amorphous SiO2 with 4.1 OH per nm², band of the skeletal bend at Si bonded to C, two N and O (mixed with the skeletal bend at N bonded to two C and Si; 2 modes per cell) at the reacting site after the step O-H* + SiMe2(NMe2)2 → O-SiMe(NMe2)2* + CH4, 1.5 nm² cell; rev-vdW-DF2 (remark: such values missed their lab check in r2SCAN+rVV10; one small patch, and a learned potential made the glass; the product may have lower forms); intensity-weighted centroid of the harmonic frequencies: 422 cm⁻¹
β-Si3N4(0001) with surface densities of 6.0 nm⁻² for NH2 and 6.0 nm⁻² for NH, band of the scissor of NH2 bonded to Hf (mixed with the scissor of NH2 bonded to Hf and Si; 2 modes per cell) at the reacting site after the step N-HfCl2(NH2)* + NH3 → N-HfCl(NH2)2* + HCl (earlier: HfCl4 binds at N-H and loses Cl as HCl, then NH3 replaces the grafted group's Cl with NH2, releasing HCl), 1.5 nm² cell; rev-vdW-DF2 (remark: such values missed their lab check in r2SCAN+rVV10; the product may have lower forms); intensity-weighted centroid of the harmonic frequencies: 1498 cm⁻¹
bare monoclinic HfO2(-111), band of the rock of CH3 bonded to Si (the 2nd highest in wavenumber of 3 such; one mode per cell) at the reacting site after the step SiMe2(NMe2)2 → SiMe2(NMe2)* + NMe2*, 1.3 nm² cell; r2SCAN+rVV10 (remark: such values missed their lab check in r2SCAN+rVV10; the product may have lower forms); harmonic vibrational wavenumber ν̃: 740 cm⁻¹; harmonic frequency ω of the deuterated analog (D for H): 576 cm⁻¹
BN (boron nitride) (F-43m), C–H defect pair (C_B–H_i), charge -2, C1 but nearly Cs symmetry, local vibrational mode: the 2nd highest of 3, a bend or wag of H across its bond to C; HSE06 at r2SCAN's lattice; ω_harm: 1634 cm⁻¹
OH-terminated amorphous InGaZnO4 (6.9 OH nm⁻²), band of the O-H stretch of hydrogen-bonded OH bonded to Ga and In (one mode per cell) at the reacting site before the step O-GaMe2* + H2O → O-GaMe(OH)* + CH4 (earlier: GaMe3 binds at O-H and loses Me as CH4), 1.2 nm² cell; r2SCAN+rVV10 (remark: such values missed their lab check in r2SCAN+rVV10; one small patch, and a learned potential made the glass); harmonic vibrational wavenumber ν̃: 3386 cm⁻¹; harmonic frequency ω of the deuterated analog (D for H): 2470 cm⁻¹
clean Si(001)-(2×1) surface, gain peak (mostly the umbrella of CH3 bonded to Si) in the infrared difference spectrum (after less before, reacting groups only, field normal to the surface, 20 cm-1 line width) of the step SiH3CH3(g) → SiH2CH3* + H* (at neighbouring atoms of two dimers in one row (bare Ge and bare Ge)), 2.4 nm² cell; r2SCAN+rVV10 (remark: the product may have lower forms); harmonic vibrational wavenumber ν̃: 1257 cm⁻¹
hydroxylated α-Al2O3(0001) with a bridging OH density of 15.3 nm⁻², band of the O-H stretch of hydrogen-bonded OH bonded to two Al (the lower in wavenumber of 2 such; 2 modes per cell) at the reacting site before the step O-SiMe3* + TiCl4 → O-TiCl3* + SiMe3Cl (earlier: SiMe3(NMe2) binds at O-H and loses NMe2 as HNMe2), 1.4 nm² cell; DFT-PBEsol (remark: such values missed their lab check in r2SCAN+rVV10); intensity-weighted centroid of the harmonic frequencies: 3410 cm⁻¹
wurtzite aluminium nitride, B–Hf defect pair (B_Al–Hf_Al), charge +1, C1 symmetry, local vibrational mode: the highest of 2, mainly a stretch of N-B, in a phonon gap; DFT-r2SCAN (remark: its lab check passed, but had no case like this); ω_harm: 604 cm⁻¹
bare W(110), band of the symmetric C-H stretch of CH3 bonded to Si (one mode per cell) at the reacting site after the step SiMe3(NMe2) → SiMe3* + NMe2*, 1.1 nm² cell; DFT-PBEsol (remark: such values missed their lab check in r2SCAN+rVV10; the product may have lower forms); harmonic vibrational wavenumber ν̃: 2928 cm⁻¹
zincite (zinc monoxide), N–Li defect pair (N_O–Li_i), charge 0, Cs symmetry, local vibrational mode: the highest of 6, shared by the defect's Li and N; PBEsol at r2SCAN's lattice (remark: its lab check passed, but had no case like this); ω_harm: 654 cm⁻¹